Calculated properties

bare Ir(111), surface Ir atom (bonded to H and 9 Ir, and to 2 B of the adsorbate; 0.2 Å above the adsorbate-free surface's top heavy atom) beside reacted B2H6 (split into B2H3 (on Ir) and 3 × H (on Ir)), coverage 0.98 per nm²
functional: r²SCAN on r²SCAN+rVV10 geometries
remark: other products may be lower
ground-state QTAIM charge of Ir: -0.20 e
Q_Bader of Ir (final state, incl. core-hole charge): -0.34 e